Within scalar-relativistic CCSD(T), an isolated pair of neutral Ni and Cu atoms (lowest electronic state found, head-on collision, by centre-of-mass energy) (remark: not checked against measurements; less sure, as one determinant describes the pair poorly) is found to have a r_min at 30 eV of 1.204 Å.
Within r2SCAN, the Al vacancy on Al-terminated fluorite PtAl2(111) (ideal cut, lowest-energy termination) (remark: not checked against measurements) is found to have a HTST prefactor of 37 THz and a magnitude of the imaginary frequency along the reaction coordinate at the barrier top of 1.7 THz.
V_O in a-In-Ga-Zn-O (In:Ga:Zn = 1:4:1) (174-atom cell, configuration 8, Fermi energy at the conduction band edge, ½O₂ reference) was studied in r2SCAN (remark: a learned potential made the glass; not checked against measurements), where its formation energy of the energetically most favourable site, charge +2 equals 2.69 eV and its formation energy of the energetically most favourable site, charge 0 equals 2.86 eV.
Within HSE06-D3(BJ)//r2SCAN+rVV10, the etch step (*NH)2(*O)SiF + CH3F(g) → (*NH)(*O)SiF2 + *NH(CH3) (CH3F breaking the Si-N back bond; NH in place of two of the site's O neighbours) on α-cristobalite SiO2(101) with 4.9 single silanols per nm² (1.63 nm² cell) (remark: not checked against measurements) is found to have an initial-state adsorption energy E_ads (negative values indicate binding) of -0.47 eV, an energy of the product relative to the separated reactants of 0.20 eV and a ΔE (separated reactants → product, best site) of -0.39 eV.
the gas-phase proton-transfer reaction GeH₄ + HCOOH → GeH₃OCHO + H₂ was studied in r2SCAN-D4//ωB97X-D3(BJ) (remark: the same calculation in ωB97M-V missed its lab check on activation energies), where its enthalpy of activation at 298 K (singlet pathway, from separated reactants) equals 132.1 kJ/mol.
Within HSE06-D3(BJ)//r2SCAN+rVV10, the reaction Hacac → acac* + H* (by O-H scission; Hacac = acetylacetone (enol)) on a-MoO₃ surface (4.1 OH nm⁻²) representing the native oxide of molybdenum (slab cell with a surface area of 1.46 nm²) (remark: r2SCAN+rVV10 missed its lab check on barriers; a structure isn't fully relaxed; one patch of a glass that a learned potential made) is found to have an activation barrier from the adsorbed state of 0.17 eV.
Within PBE0-D3(BJ), gaseous ZrCp(NEtMe)3 is found to have a shortest Zr-C bond length (center to ligand) of 2.538 Å, a largest Zr-C separation between central Zr and a ligand C of 2.584 Å, a shortest Zr-N bond length (center to ligand) of 2.050 Å, a largest Zr-N separation between central Zr and a ligand N of 2.071 Å, an IAO charge on the central Zr of 1.36 e and a central-atom Zr charge from Bader charge analysis of 2.32 e.
Al-doped 3C-SiC (F-43m, 7.6×10²⁰ cm⁻³, 1.56% of Si sites substituted) (without spin-orbit coupling, periodic arrangement of neutral dopant atoms, undoped bulk r2SCAN cell dimensions) was studied in LAK on r2SCAN geometries (remark: not checked against measurements), where its ΔE_VBM (doped minus undoped, host cores aligned) equals 0.073 eV, its VBM spectral weight equals 90 %, its Al share of the VB edge equals 1.9 %, its ΔEC on doping (host-core aligned) equals 0.038 eV, its band-unfolding weight of the CBM state equals 100 % and its projection of the CBM state onto Al equals 0.7 %.
Within r2SCAN+rVV10, the etch step (*Ge)2(*GeH)Ge(OH) + HF(g) + H2O(g) → (*Ge)2(*GeH)GeF + H2O(g) + H2O(g) (HF replacing OH, with H2O as the proton's relay) on Ge(100)-(2×1), with one OH and one H on each dimer, and every OH on the same side of the row (at a site where one Ge atom starts bonded to O at 1.80, Ge at 2.44, Ge at 2.45, Ge at 2.51 Å, 1.28 nm² cell) (remark: not checked against measurements) is found to have a total binding energy of the two co-adsorbed molecules before reaction (negative if bound) of -1.46 eV, an overall reaction energy, separated reactants to separated products of -0.29 eV, a reaction energy before product desorption, relative to the separated reactants of -1.23 eV and an E_des,total (both gaseous products) of 0.94 eV.
Within HSE06, a substitutional tin impurity at the zinc site in zinc monoxide (charge +1, spin 1/2, about C3v symmetry, nucleus: Zn with 4 O at 1.94 to 2.04 Å, 3.32 Å from the atom with the most spin, mean of 6 alike) (remark: probably depends on the cell's size) is found to have a ⁶⁷Zn quadrupolar coupling constant CQ of 14.4 MHz, an asymmetry of the EFG tensor of 0.37, a spin-up minus spin-down electron count in the atom's Voronoi cell of 0.012 electrons, a s-orbital spin population in the atom's PAW sphere of 0.004 electrons and an integrated p spin density inside the atomic PAW sphere of 0.001 electrons.
the reaction Cu(P(CH3)3)(Cp)* → Cu(Cp)* + P(CH3)3* on Al-terminated θ-CuAl2(001) was studied in harmonic transition-state theory on rev-vdW-DF2 (remark: this method missed its lab check on barriers), where its log10 k_fwd (s⁻¹) at 200 °C equals 8.8, its log10 k_fwd (s⁻¹) at 300 °C equals 9.5, its log10 k_fwd (s⁻¹) at 400 °C equals 9.9, its log10 of the reverse rate constant in s⁻¹ at 300 °C, per site at unit coverages equals 5.2 and its common logarithm of the reaction probability per molecule striking the surface from the gas at 300 °C equals 0.0.
The complex formed by gold at a substitutional site and interstitial hydrogen in elemental silicon (charge 0, spin 1, about Cs symmetry, nucleus: Si with 4 Si at 2.36 Å, 5.97 Å from the atom with the most spin, mean of 2 alike) was studied in HSE06 (remark: the ground state is unsure; the isotropic part lacks core polarization), where its ²⁹Si isotropic hyperfine coupling constant equals -11.0 MHz and its axial component b of the ²⁹Si hyperfine tensor (A∥ = a + 2b) equals -2.36 MHz.
Within r2SCAN, an excess Zn atom in non-crystalline Ta₂N (initial guess: largest voids, structure relaxed, mean across sites) (remark: a learned potential made the glass) is found to have a Bader partial charge of zinc at rest, not at the saddle point of -0.52 e, a Bader volume of Zn at its equilibrium site of 14.9 Å³, a Zn magnetic moment at the energy minimum of 0.0 μB and a dNN of Zn at its relaxed site of 2.36 Å.
the reaction Ru(C2H5)Cp(CO)2* + H* → RuCp(CO)2* + C2H6* on Ru(10-15) was studied in optB88-vdW//rev-vdW-DF2 (remark: this method puts whole depositions too far uphill), where its reaction energy for separately adsorbed reactants and products equals -1.37 eV.
An O vacancy (charge +1; the missing O was bonded to 4 In; nearest metals In at 2.1 Å, In at 2.2 Å, In at 2.6 Å, In at 2.6 Å and In at 3.7 Å) in In-Ga-Zn oxide (amorphous, 3:1:1 metal atomic ratio) was studied in LAK on r2SCAN geometries (remark: not checked against measurements; a learned potential made the glass; it may ionize in a larger cell; this form is never the stable one in HSE06), where its standard deviation σ of the entire In, Ga and H hyperfine pattern in ESR equals 250.3 mT, its residual In, Ga and H hyperfine-induced ESR width without the dominant nucleus (SD of the full spectrum about its centre) equals 84.0 mT and its normalized participation ratio of the spin density (~170-atom cell) equals 0.074.
the gas-phase ion-pair formation e⁻ + SiH(NMe2)3 → SiH(NMe2)2⁺ + NMe2⁻ + e⁻ was studied in r2SCAN-D4//ωB97X-D3(BJ) (remark: not checked against measurements), where its 0 K thermochemical limit for the reaction equals 8.88 eV.
Within PBEsol, tetragonal (P42/nmc) ZrO2 with Al on 6.25% of the cation sites and Ta on 6.25% of the cation sites (clamped to the polar phase's (001) plane at -2% biaxial strain, in its own lowest orientation, one quasi-random Zr28Al2Ta2O64 cell) (remark: the same calculation in r2SCAN+rVV10 missed its lab check; the tetragonal cell is distorted, and is tetragonal only on average) is found to have a direction-averaged clamped-strain static permittivity of 38.2, a clamped out-of-plane static dielectric constant with the c axis lying in the film plane of 51.7, a lowest principal static κ at fixed strain of 20.1, a middle eigenvalue of the static dielectric tensor at fixed strain of 42.3 and a highest principal static relative permittivity at constant strain of 52.3.
Within ωB97X-D3(BJ), gaseous SnOI2 (name: diiodooxotin) is found to have a d(Sn–O) of 1.811 Å, a centre-to-ligand Sn–I distance of 2.604 Å, a ∠I–Sn–I of 107 ° and an I–Sn–O interatomic angle of 126 °.
the gas-phase ion-pair formation e⁻ + ZnEt(NEtMe) → ZnEt⁻ + NEtMe⁺ (rearranged) + e⁻ was studied in B2GP-PLYP-D3(BJ)//ωB97X-D3(BJ) (remark: not checked against measurements), where its 0 K thermochemical limit for the reaction equals 7.42 eV.
an extra Ca atom in hydrogenated amorphous silicon carbide (SiC:H) with 42% H (charge 0, mean over cells) was studied in r2SCAN (remark: not checked against measurements; the glass is a bond-switching model; a lower path may be missing), where its effective migration barrier over 10 Å, measured from the lowest site equals 2.69 eV.
Within HSE06, oxygen-vacancy–chlorine complex near the interface of an amorphous Al₂O₃ film on amorphous InGaZnO₄ (1.2 angstroms inside the Al₂O₃ (amorphous) from interface 1) (remark: one site in one model; includes a wider rearrangement of the stack; not checked against measurements) is found to have an energy required to remove the Cl atom to a free neutral atom at fixed defect charge +1 of 3.83 eV.
N_O in low-density a-InGaZnO₄ (4.75 g/cm³) (O site, original bond lengths 2.06 Å (Zn), 2.07 Å (In), 2.09 Å (In), Fermi energy at the CBM, relative to ½N₂ and ½O₂) was studied in r2SCAN (remark: a learned potential made the glass; not checked against measurements, and a related check on crystals missed; one site in one model), where its E^f (q = +1) equals 5.17 eV and its E^f (q = -1) equals 3.76 eV.
Within r2SCAN, a Ga vacancy near the interface of Al2O3 on GaN(0001) (0.8 Å deep in GaN from interface 1, the Ga-polar (0001) face of GaN in contact with Al₂O₃, coordinated by 3 N and 1 O) (remark: one site in one model; includes a wider rearrangement of the stack; not converged with the cell's size; the same calculation in HSE06 missed its lab check) is found to have an effective U for charge state -2 of 0.47 eV.
CHOH adsorbed on Si-terminated tetragonal WSi2(112) was studied in rev-vdW-DF2 (remark: this method missed its lab check; the surface itself rearranges), where its formation energy referenced to gas-phase CH₄, H₂O and H₂ equals 1.29 eV.
A surface Ir atom (bonded to O and 9 Ir, and to O of the adsorbate; 1.1 Å below the adsorbate-free surface's top heavy atom) beside intact adsorbed RuO4 on p(2×2)-O/Ir(111) (0.25 ML, fcc hollow) (areal coverage of 0.98 per square nanometer) was studied in r2SCAN ΔSCF on r2SCAN+rVV10 geometries (remark: its lab check passed, but had no case like this; a bond of the surface opens), where its Ir 4f7/2 binding energy (referenced to the Fermi level, calibrated to one measured line) equals 61.05 eV, its Ir 4f7/2 core-level shift with respect to the substrate line equals 0.24 eV, its initial-state contribution to the substrate-referenced iridium 4f7/2 binding-energy shift equals 0.16 eV and its screening component of the substrate-referenced iridium 4f7/2 binding-energy shift equals 0.08 eV.
A surface Cu atom (bonded to 8 Cu, and to N of the adsorbate; 0.2 Å above the adsorbate-free surface's top heavy atom; one of 2 alike) beside the adsorbed product of the step SiMe3(NMe2) → SiMe3* + NMe2* on clean Cu(100) (areal coverage of 0.99 per square nanometer) was studied in r2SCAN on r2SCAN+rVV10 geometries (remark: the product may have lower forms), where its ground-state Bader charge of Cu equals 0.21 e, its Bader charge on core-ionised Cu, counting the hole's positive charge equals 0.69 e and its spread of the Cu 2p3/2 initial-state shifts across like atoms (highest minus lowest) equals 0.05 eV.
Within r2SCAN+rVV10, Rh single atom on suspended monolayer h-BN with a single V_N defect (in its adsorbed configuration, reached from the upper face) (remark: this method missed its lab check) is found to have a h above the central plane of the sheet of 1.45 Å.
Within ωB97M-V/SMD//B3LYP-D4 with no outer waters, the aqueous equilibrium [Zr(OH)2(H2O)6]²⁺ + C3H4O4 ⇌ [Zr(C3H3O4)(OH)(H2O)5]²⁺ + 2 H2O (ligand, in any protonation state: malonate) (remark: not checked against measurements, and ωB97M-V/SMD's mean absolute error on binding constants is 8.1 log units) is found to have a common logarithm of the reaction equilibrium constant at 25 °C of 4.4 and a ΔG° of reaction at 25 °C of -25.3 kJ/mol.
the gas-phase dissociative electron attachment e⁻ + Pt(CO)2(NCMe) → Pt(CO)2⁻ + MeCN (NCMe: acetonitrile) was studied in ωB97M-V//ωB97X-D3(BJ) (remark: not checked against measurements), where its 0 K thermochemical limit for the reaction equals -0.46 eV.
Within HSE06 on r2SCAN geometries, an In atom (bonded to 5 O; 2.85 Å from the defect) at interstitial H (charge +1; as a hydroxyl; nearest metals In at 2.6 Å, In at 2.6 Å, In at 2.9 Å, In at 3.0 Å and In at 3.2 Å) in amorphous In₂O₃ (remark: such values missed their lab check, which had only other elements; a learned potential made the glass) is found to have a quadrupole coupling constant C_Q of ¹¹⁵In of -262 MHz.
Within optB88-vdW//rev-vdW-DF2, COOH(ads) → CO(ads) + OH(ads) on mixed-terminated (Co/Si) CoSi₂(110) (remark: the same calculation in rev-vdW-DF2 missed its lab check; the saddle is mainly another motion than the bond's breaking) is found to have an activation energy from the adsorbed reactant of 0.78 eV.
Within r2SCAN+rVV10 on rescaled rev-vdW-DF2 geometries, a single Mo_Si defect 4.1 Å beneath the Si-terminated NbSi₂(10-12) surface (remark: the same calculation in rev-vdW-DF2 missed its lab check on pure metals) is found to have a substitution energy of Mo for Si relative to bulk Mo and bulk Si of 2.31 eV.